Calculated properties

- SrNiAuSn2 (P4/nmm): r2SCAN meta-GGA Sn 5p orbital occupancy per atom 3.2, centre of gravity of the occupied Sn 5p states with respect to the Fermi energy -2.78 eV